WN on Si(110); r²SCAN; energy per unit interface area -1.43 J/m^2
crystalline CdTi on amorphous Al2O3 with 2 O/nm² between them; r2SCAN with HSE06 band edges (remark: a learned potential made the glass; doubtful); barrier height Φ_Bp 4.511 eV
P21/m V2O5(001) on Fm-3m ZrO2(111); r2SCAN+rVV10 with HSE06 band edges; valence band offset (V2O5 relative to ZrO2) -1.76 eV; conduction band offset (V2O5 relative to ZrO2) -3.93 eV
Si→As substitution at the Sc3Si5(11-20)/Si(001) junction interface, impurity sheet density 1.12×10¹⁴ cm⁻²; HSE06 (remark: an idealized interface; the same calculation in r2SCAN failed its lab check); substitutional impurity energy in the bulk of the silicon, referenced to the principal interfacial site 1.40 eV; energy at the substitutional site in the third Si atomic layer relative to the main interface site 0.91 eV; energy to move the dopant from the main interface site to the Si site in the third atomic layer of Sc3Si5 0.00 eV; E_rel (Si site, Sc3Si5 interior, main interface site = 0) 0.37 eV
MgPSe3 on SnS; r2SCAN+rVV10; binding energy between the layers 14.50 meV/Å^2; interface spacing 3.557 Å; interface dipole (ID) -0.075 eV
2L-CoPtTe4; r2SCAN+rVV10 (remark: this method failed a lab check: work of separation); W_sep 0.704 J/m^2
YB2 on GaN(10-10); r²SCAN; energy per unit interface area 0.96 J/m^2
Pt2Te3(0001) [R-3m]/CoSi(111) [P213]; r2SCAN+rVV10; ideal work of separation 1.47 J/m^2; minimum distance across the interface d_min 2.47 Å; contact potential difference V_CPD -0.22 eV
Mo2N(100) [I41/amd]/BaF2(111) [Fm-3m] contact; r2SCAN+rVV10 with HSE06 band edges (remark: this method failed a lab check: a barrier's change between two metals on one substrate); barrier height Φ_Bn 2.33 eV; barrier height Φ_Bp 6.51 eV
R-3m PtCoO2(01-12) on F-43m AlSb(110); r2SCAN+rVV10 with HSE06 band edges (remark: this method failed a lab check: a barrier's change between two metals on one substrate); barrier height Φ_Bn 0.78 eV; barrier height Φ_Bp 0.77 eV
largely disordered HfIr on amorphous Al2O3 with 2 O/nm² between them; r²SCAN (remark: a learned potential made the glass); vacuum work function of the separated metal slab 3.836 eV; work of separation W_sep without relaxation 4.320 J/m^2
InAlP (In content 50%)/AlGaAs (Al content 56.25%) interface (substrate: GaAs(001)); HSE06 + spin-orbit coupling; conduction band offset (Al0.5625Ga0.4375As relative to In0.5Al0.5P) 0.216 eV; valence band offset (In0.5Al0.5P relative to Al0.5625Ga0.4375As) -0.459 eV; calculated energy gap of In0.5Al0.5P 2.199 eV; calculated energy gap of Al0.5625Ga0.4375As 1.956 eV